{"compound": "amorphous HfO2 with 6.7 OH/nm²", "system": "reaction [C5H7O2]* + HfCp2Cl2 → Cl* + [C5H7O2]Hf(C5H5)2Cl* (HfCp2Cl2 = dichlorobis(cyclopentadienyl)hafnium) at a full inhibitor layer of acetylacetone (enol) (bound by Hacac + OH* → C5H7O2* + H2O; 3.3 per nm²), less one molecule per cell,, 1.19 nm² cell", "method": "r2SCAN+rVV10", "remark": "one patch of a glass that a learned potential made", "Bader charge of the reacting O atom at the transition state [e]": -1.23, "Bader charge of the reacting Cl atom at the transition state [e]": -0.68}
{"compound": "amorphous Al2O3 with 7.2 OH per nm²", "system": "reaction Mo(MeCp)(CO)2(NO) → Mo(MeCp)(CO)(NO)* + CO (Mo(MeCp)(CO)2(NO) = dicarbonyl(methylcyclopentadienyl)(nitrosyl)molybdenum) at a full inhibitor layer of bis(dimethylamino)dimethylsilane (bound by SiMe2(NMe2)2 + H* → SiC4H12N* + C2H7N; 1.8 per nm²), less one molecule per cell,, 1.11 nm² cell", "method": "r2SCAN+rVV10", "remark": "an unconfirmed saddle; one patch of a glass that a learned potential made; the slab has a lower form", "Bader charge of the reacting O atom at the transition state [e]": -1.36, "Bader charge of the reacting Mo atom at the transition state [e]": 1.70, "Bader charge of the reacting C atom at the transition state [e]": 1.11}
{"compound": "amorphous SiO2 with 4.1 OH/nm²", "system": "reaction O-[C4H12NSi]* + HfCl4 → O-HfCl3* + [C4H12NSi]Cl at a full inhibitor layer of bis(dimethylamino)dimethylsilane (bound by SiMe2(NMe2)2 + H* → SiC4H12N* + C2H7N; 2.1 per nm²), less one molecule per cell,, 1.45 nm² cell", "method": "r2SCAN+rVV10", "remark": "one patch of a glass that a learned potential made; the reference layer relaxed to a lower form; the slab has a lower form", "Bader charge of the reacting O atom at the transition state [e]": -1.53, "Bader charge of the reacting Si atom at the transition state [e]": 2.86, "Bader charge of the reacting Hf atom at the transition state [e]": 2.52, "Bader charge of the reacting Cl atom at the transition state [e]": -0.68}
{"compound": "amorphous TiO2 with 4.1 OH/nm²", "system": "reaction O-H* + Ru(tmm)(CO)3 → O-Ru(CO)3(tmm·H)* (Ru(tmm)(CO)3 = tricarbonyl(trimethylenemethane)ruthenium) at a full inhibitor layer of acetylacetone (enol) (bound by Hacac + OH* → C5H7O2* + H2O; 2.0 per nm²), less one molecule per cell,, 1.46 nm² cell", "method": "r2SCAN+rVV10", "remark": "one patch of a glass that a learned potential made", "Bader charge of the reacting O atom at the transition state [e]": -1.06, "Bader charge of the reacting H atom at the transition state [e]": 0.25, "Bader charge of the reacting Ru atom at the transition state [e]": 0.96, "Bader charge of the reacting C atom at the transition state [e]": -0.19}
{"compound": "amorphous Ta2O5 with 4.7 OH/nm²", "system": "reaction C4H9S* → C4H8 + S* + H* at a full inhibitor layer of butanethiol (bound by BuSH + OH* → C4H9S* + H2O; 3.1 per nm²), 1.27 nm² cell", "method": "r2SCAN+rVV10", "remark": "one patch of a glass that a learned potential made; the slab has a lower form", "Bader charge of the reacting O atom at the transition state [e]": -1.21, "Bader charge of the reacting S atom at the transition state [e]": -0.80, "Bader charge of the reacting H atom at the transition state [e]": 0.43}
{"compound": "amorphous InGaZnO4 with 6.9 OH/nm²", "system": "reaction O-H* + O-ZnEt* → (O)2Zn* + C2H6 (later ligand exchange; following O-H* + ZnEt2 → O-ZnEt* + C2H6; the grafted Zn is bonded to two O of the surface), 1.16 nm² cell", "method": "r2SCAN+rVV10", "remark": "one patch of a glass that a learned potential made", "Bader charge of the reacting O atom at the transition state [e]": -1.27, "Bader charge of the reacting H atom at the transition state [e]": 0.40, "Bader charge of the reacting Zn atom at the transition state [e]": 1.24, "Bader charge of the reacting C atom at the transition state [e]": -0.36}